Within DFT (r2SCAN), Be2 Co3 Cu2 Ga2 (I4/mmm, no. 139) is found to have a density of 8.08 g/cm^3, a cohesive energy of 4.03 eV per atom and a total DOS at the Fermi energy of 0.414 per eV per atom.

C1 Ga2 Pd6 (Fm-3m, no. 225) was studied in DFT (PBEsol), where its density equals 10.53 g/cm^3 and its total DOS at the Fermi energy equals 0.61 per eV per atom.